Computed values

## Cu2O (Imma)
DFT-r2SCAN results
formation energy from the elements: -0.39 eV per atom
expt.: Cu2O (cuprite, Pn-3m): formation enthalpy -168.6 kJ/mol (298 K)

## Cd4Se3Te (P4/mmm)
MACE-MPA-0 (machine-learned potential) results
remark: doubtful: it includes the strain energy of another functional's geometry
formation energy from the elements: -0.42 eV per atom

## In2Sn (Fm-3m)
DFT (LDA) results
formation energy from the elements: 0.06 eV per atom

## InGa5B2N8 (R3m)
PET-OMat-S (machine-learned potential) results
formation energy from the elements: -0.29 eV per atom

## CaHg3STe3 (Amm2)
DFT-r2SCAN results
formation energy from the elements: -0.45 eV per atom

## Cs2KVI6 (Fm-3m)
DFT (LDA) results
remark: doubtful: it includes the strain energy of another functional's geometry
formation energy from the elements: -1.36 eV per atom

## SrMgF4 (I41/a)
SevenNet-l3i5 (machine-learned potential) results
formation energy from the elements: -3.73 eV per atom

## ReRh5Ni2 (I4/mmm)
DFT-r2SCAN results
formation energy from the elements: -0.02 eV per atom

## YSc3Sb3Te (Imma)
OFR2 results
remark: doubtful: it includes the strain energy of another functional's geometry
formation energy from the elements: -1.16 eV per atom

## SnMoSe4 (Cm)
rev-vdW-DF2 results
formation energy from the elements: -0.27 eV per atom

## SiGe7P16 (R-3)
DFT-PBEsol results
formation energy from the elements: -0.02 eV per atom

## V3W2Al (P4/mmm)
DFT-HSE06 results
formation energy from the elements: -0.16 eV per atom

## Nb4Li3 (P6/mmm)
DFT-PBEsol results
formation energy from the elements: 0.43 eV per atom

## B5PBi2Sb2 (Imm2)
DFT-PBEsol results
formation energy from the elements: 0.49 eV per atom

## Fe8GaP4 (I4/m)
DFT-r2SCAN results
remark: doubtful: it includes the strain energy of another functional's geometry
formation energy from the elements: -0.10 eV per atom

## Ca2Y3LuO8 (Cm)
DFT-PBEsol results
formation energy from the elements: -3.45 eV per atom